Calculated properties

Q: What does DFT-PBEsol give for a rutile-type TiO₂–HfO₂ superlattice with (100) interfaces (1 and 1 cation planes in turn, stress-free, space group Cmm2, the ideal rutile cell's axes) (remark: not checked against measurements; its symmetry isn't settled; undoped rutile TiO2 comes out much too soft)?
A: The mean polar displacement of Ti along a is 0.000 Å, the mean polar displacement of Ti along b is 0.000 Å and the mean polar displacement of Ti along c is 0.230 Å.

Q: What does PBE0-D3(BJ) give for gaseous [SnCl4]2?
A: The dipole moment is 0.01 D, the HOMO energy is -9.70 eV, the calculated HOMO-LUMO gap is 6.43 eV, the zero-point energy is 26.8 kJ/mol, the standard entropy at 298 K is 593 J/(mol K) and the harmonic wavenumber of the strongest infrared band is 401 cm-1.

Task: estimate the r²SCAN+rVV10 result for polar o-Hf₀.₅Zr₀.₅O₂ with 6.25% of the cations replaced by Ge (biaxially strained (-3%) (001) film, single Hf₁₅Zr₁₅Ge₂O₆₄ SQS, coherent polarization reversal by exchange of the polar and nonpolar spacer layers).
Answer: mean travel of the anions relative to the cations 0.567 Å and effective charge of an anion over its travel -2.02 e

Q: What does r²SCAN ΔSCF on r²SCAN+rVV10 geometries give for a surface Zn atom (bonded to 2 O, and to C of the adsorbate; 1.4 Å below the adsorbate-free surface's top heavy atom) beside the adsorbed product of the step AlMe2* → AlMe* + Me* (earlier: AlMe3 monomer dissociates at its bond to Me) on bare a-InGaZnO₄ (adsorption density 0.86 nm⁻²) (remark: its lab check passed, but had no case like this; one small patch, and a learned potential made the glass; the product may have lower forms)?
A: The core-level Zn 2p3/2 binding-energy shift (relative to the substrate's own line) is 0.33 eV, the initial-state part of the Zn 2p3/2 shift (relative to the substrate's own line) is 0.53 eV and the final-state (screening) part of the Zn 2p3/2 shift (relative to the substrate's own line) is -0.20 eV.

Task: estimate the ωB97M-V//ωB97X-D3(BJ) result for the gas-phase dissociation SnCl3(dmae)⁺ (rearranged) → SnCl2(dmae)⁺ + Cl (dmae: 2-dimethylaminoethoxo) (remark: not checked against measurements).
Answer: dissociation energy at 0 K 1.84 eV

Q: What does RPBE//r²SCAN+rVV10 give for the reaction Zr(C2H5)* + 3 F* → Zr vacancy + ZrF3(C2H5)(g) at a top Zr atom (originally bonded to 6 F) on ZrF₄(100) in the β phase (1.54 nm² surface cell) (remark: not checked against measurements)?
A: The desorption energy of the etch product is 0.50 eV.

Q: What does DFT-HSE06 give for Mg on In's site with added H near the interface of amorphous HfO2 on amorphous In2O3 (3.0 Å into the amorphous In2O3 from interface 1) (remark: one site in one model)?
A: The net spin moment (charge state 0) is 0.00 μB.

Q: What does DFT-r2SCAN give for an O-on-P substitution in zinc-blende gallium monophosphide [F4̄3m, No. 216] (lowest-energy configuration for each charge state) (remark: not checked against measurements)?
A: The transition level above valence band (0/-1) is 1.19 eV, the pressure coefficient of the transition level's height above the valence band (0/-1) is -20 meV/GPa and the pressure coefficient of the transition level's depth below the conduction band (0/-1) is 1 meV/GPa.

Q: What does ωB97X-D3(BJ) give for the reactant complex of the gas-phase oxygen transfer Co(CO)3 + N2O → CoO(CO)3 + N2 (doublet) (remark: spin-contaminated)?
A: The entropy at 298 K and 1 bar relative to the separated reactants is -127.9 J/(mol K), the Co-N distance (additional bond between the two reactants) is 1.99 Å, the Co-N Mayer bond order (additional bond between the two reactants) is 0.27, the total Hirshfeld charge on the first reactant's atoms is -0.10 e and the net spin population on the first reactant's atoms is 0.98.

Task: estimate the a collision-limit estimate on ωB97M-V//PBE0-D3(BJ) result for the gas-phase reaction PCl2(NHtBu) → PCl2 + NHtBu (remark: not checked against measurements).
Answer: log10 of an upper bound on the high-pressure rate constant in s⁻¹ (200 °C) -16.2, log10 of an upper bound on the high-pressure rate constant in s⁻¹ (300 °C) -9.9 and log10 of an upper bound on the high-pressure rate constant in s⁻¹ (400 °C) -5.5

Q: What does ωB97M-V//r²SCAN+rVV10 give for the reaction O-[C3H9Si]* + HfCpCl3 → O-Hf(C5H5)Cl2* + [C3H9Si]Cl (HfCpCl3 = trichloro(cyclopentadienyl)hafnium) at a full inhibitor layer of (dimethylamino)trimethylsilane (bound by SiMe3(NMe2) + H* → SiC3H9* + C2H7N; 2.8 per nm²), less one molecule per cell, on amorphous SiO2 with 4.1 OH per nm² (1.45 nm² cell) (remark: not checked against measurements; one patch of a glass that a learned potential made; the slab has a lower form)?
A: The transition-state energy (relative to the separated reactants) is 0.86 eV, the activation barrier (from the adsorbed state) is 1.70 eV, the reaction energy (from the separated reactants to the adsorbed products) is -0.14 eV and the reaction energy (from the separated reactants to the separated products) is -0.25 eV.

Task: estimate the BEEF-vdW on rev-vdW-DF2 geometries result for an ordered monolayer of the amine C18H39N (R-NH2 → RNH2*, R = octadecyl) on clean (111) facet of Cu₂O (molecular coverage 4.84 nm⁻², 3 per periodic cell) (remark: not checked against measurements; a non-stoichiometric surface may be more stable; not every molecule is bonded to the surface; includes a rearrangement of the surface).
Answer: reaction energy per molecule (from the uncoated surface and the gas, negative if favourable) -2.16 eV

Q: What does HSE06 ΔSCF on r²SCAN+rVV10 geometries give for a surface Zn atom (bonded to 4 O; 1.3 Å below the adsorbate-free surface's top heavy atom; one of 2 alike) beside intact adsorbed MeOH on hydroxylated (0001) slab of wurtzite ZnO (bridging OH: 5.6 nm⁻²) (adsorption density 0.92 nm⁻²) (remark: the slab has an unscreened polarization field; the slab's own field lowers the top's lines by roughly 0.2 eV against the substrate's; a bond of the surface opens)?
A: The core-level Zn 2p3/2 binding-energy shift (relative to the substrate's own line) is 0.36 eV.

Q: What does r²SCAN+rVV10 give for SiCl₄ adsorption complex on hydroxylated α-Al₂O₃(11̄02) (4.1 terminal OH/nm², 4.1 bridging OH/nm²) (not dissociated, surface concentration 0.82E14 cm-2) (remark: at best metastable, as a reacted form is lower in r2SCAN+rVV10)?
A: The deformation energy of the surface is 2.29 eV, the deformation energy of the adsorbate is 3.39 eV, the interaction energy of the deformed adsorbate and surface is -6.89 eV, the nonlocal dispersion term of the adsorption energy is -0.62 eV, the zero-point energy change on adsorption is 0.04 eV and the highest harmonic wavenumber of the adsorbate is 823 cm-1.

Q: What does transition-state theory on r²SCAN-D4//PBE0-D3(BJ) give for the gas-phase reaction PH2(OtBu) → PH + tBuOH (remark: not checked against measurements; the products need a change of spin)?
A: The log10 of the high-pressure rate constant in s⁻¹ (200 °C) is -13.7, the log10 of the high-pressure rate constant in s⁻¹ (300 °C) is -8.9 and the log10 of the high-pressure rate constant in s⁻¹ (400 °C) is -5.5.

Task: estimate the rev-vdW-DF2 result for SiCl2N(C(CH3)(NCH3))(CH3) adsorbed on Ru/Si-terminated CsCl-type RuSi(110).
Answer: net Bader charge on the adsorbate -0.29 e, work function change on adsorption (one adsorbate per 0.97 nm²) -1.00 eV and highest harmonic wavenumber of the adsorbate 3082 cm-1

Q: What does HSE06 on r²SCAN geometries give for an O atom (of a hydroxyl; neighbours Zn at 1.93 Å (which has 4 O), Ga at 1.99 Å (5 O); H at 0.991 Å; 0.99 Å from the defect) at interstitial H (charge -1; as a hydroxyl; nearest metals Zn at 2.3 Å, Zn at 2.3 Å, Ga at 2.5 Å, Ga at 2.8 Å and In at 3.0 Å) in a-In–Ga–Zn–O with cation ratio In:Ga:Zn = 1:1:2 (remark: such values missed their lab check; a learned potential made the glass; metals trap two of the electrons, and in HSE06 such forms are almost never as stable as charge +1)?
A: The quadrupole coupling C_Q of ¹⁷O is -4.46 MHz and the field-gradient asymmetry η is 0.59.

Task: estimate the ωB97M-V//ωB97X-D3(BJ) result for the gas-phase dissociative ionization e⁻ + SiCl2(CO) → SiCl2 + CO⁺ + 2 e⁻ (remark: not checked against measurements).
Answer: thermochemical threshold energy at 0 K 14.27 eV

Task: estimate the r²SCAN-D4/SMD//B3LYP-D4 result for the aqueous cleavage of the Si-O bond of Si(OSi(OH)3)2(OH)-OSi(OH)3 (a cluster model of SiO2) by HF2⁻ (3 further explicit waters, etchant at 1 mol/L, an alternative to the lowest path found, associative path) (remark: this method missed its lab check).
Answer: Gibbs energy barrier at 25 °C (largest rise from the reactants or any minimum reached first) 53.7 kJ/mol

Q: What does LC-ωPBE-D3(BJ)/SMD//B3LYP-D4 give for the aqueous cleavage of the Si-N bond of Si(NH2)2(OH)-NH2 (a cluster model of silicon nitride) by water (3 further explicit waters, in pure water, an alternative to the lowest path found, associative path) (remark: this method missed its lab check; ωB97M-V's Si-N barriers are far below those from measured etch rates)?
A: The Gibbs energy barrier at 25 °C (largest rise from the reactants or any minimum reached first) is 58.0 kJ/mol.

Task: estimate the DFT-r2SCAN result for a-SiOC with 9% C and no H, with a single La interstitial (E_F = (E_VBM + E_CBM)/2) (remark: not checked against measurements; the glass is a bond-switching model).
Answer: most stable charge state 1 e

Q: What does r²SCAN+rVV10 give for bilayer α-In₂Se₃ with AcBbA BcCaB stacking (tetrahedral sides facing each other) (stacking listed bottom to top, anions in uppercase, under an out-of-plane electric field D/ε0, positive pointing up, fixed atomic positions, step = top minus bottom vacuum potential, excluding the drop of the applied field itself) (remark: not checked against measurements)?
A: The electrostatic potential step at -2 V/nm is -3365.3 mV, the electrostatic potential step at -1 V/nm is -1682.6 mV, the electrostatic potential step at -0.4 V/nm is -673.3 mV, the electrostatic potential step at 0 V/nm is -0.4 mV, the electrostatic potential step at 0.4 V/nm is 672.5 mV and the electrostatic potential step at 1 V/nm is 1680.8 mV.

Q: What does r²SCAN on r²SCAN+rVV10 geometries give for a surface N atom (bonded to H and 3 Ga; level with the adsorbate-free surface's top heavy atom) beside reacted EtSH (split into C2H5S (on Ga) and H (on N)) on bare (101̄0) face of GaN (adsorption density 1.01 nm⁻²) (remark: other products may be lower)?
A: The Bader charge of N (ground state) is -1.51 e and the Bader charge of N (with the core hole, counting its charge) is -1.33 e.

Q: What does transition-state theory on r²SCAN-D4//PBE0-D3(BJ) give for the gas-phase reaction AlMe2(NHEt) → AlHMe2 + HN=CHMe (remark: not checked against measurements; the saddle lies below the separated products)?
A: The log10 of the high-pressure rate constant in s⁻¹ (200 °C) is -2.4, the log10 of the high-pressure rate constant in s⁻¹ (300 °C) is 0.7 and the log10 of the high-pressure rate constant in s⁻¹ (400 °C) is 2.6.

Q: What does ωB97M-V//ωB97X-D3(BJ) give for SiH(NCO) → SiH + NCO (gas phase) (remark: not checked against measurements)?
A: The bond dissociation energy at 0 K is 4.75 eV.

Q: What does DFT-r2SCAN give for an O atom (bonded to 1 In and 3 Zn; 2.83 Å from the defect) at an O vacancy (charge 0; the missing O was bonded to 2 In and 1 Zn; nearest metals Zn at 1.7 Å, In at 1.9 Å, In at 2.1 Å, In at 3.3 Å and Zn at 3.5 Å) in amorphous In-Ga-Zn oxide (In:Ga:Zn = 2:1:3) (remark: such values missed their lab check; a learned potential made the glass; it may ionize in a larger cell)?
A: The quadrupole coupling C_Q of ¹⁷O is 1.98 MHz and the field-gradient asymmetry η is 0.80.

Task: estimate the ωB97M-V//ωB97X-D3(BJ) result for the gas-phase dissociation InMe3(SMe2)⁺ → InMe3⁺ + Me2S (remark: not checked against measurements).
Answer: dissociation energy at 0 K 1.17 eV

Task: estimate the PBE0-D3(BJ)//ωB97X-D3(BJ) result for the formation of AlCl₂ and HCl from AlCl₃ and a free H atom via gas-phase abstraction.
Answer: reaction enthalpy at 298 K 47.7 kJ/mol

Q: What does PBE0-D3(BJ)//ωB97X-D3(BJ) give for the gas-phase dissociative electron attachment e⁻ + Re(O)H → ReO + H⁻ (remark: not checked against measurements; a ground state's spin is unsure; lacks the spin-orbit correction)?
A: The thermochemical threshold energy at 0 K is 2.51 eV.

Q: What does rev-vdW-DF2 give for an ordered monolayer of the phosphonic acid C10H6F17O3P (R-PO(OH)2 → RPO3* + H2, R = 1H,1H,2H,2H-perfluorodecyl) on pristine Cu(100) (remark: this kind of calculation missed its lab check)?
A: The packing density with the lowest energy per molecule (out of 2.25, 2.63 and 3.16) is 2.63 molecules/nm².

Q: What does DFT-HSE06 give for a Mn-on-Si substitution in zinc-blende SiGe (ordered-alloy cell, N↑ − N↓ equivalent to 2 μB with defect charge +1 and 3 μB with defect charge 0) (remark: may be a broken-symmetry spin state)?
A: The mass-weighted displacement ΔQ between the charge states (+1/0) is 1.66 amu^½ Å and the largest displacement of an atom between the charge states (+1/0) is 0.06 Å.

Task: estimate the r²SCAN+rVV10 result for a slab model of the monoclinic ZrO₂ (1̄11) surface (P21/c, free-standing, 5 cation layers) (1 O per face in a 44 Å² surface unit cell, each replaced with 2 Cl) (remark: not checked against measurements; the k-mesh can miss a band edge).
Answer: electron affinity (from the bulk band edge, mean of both faces) 3.92 eV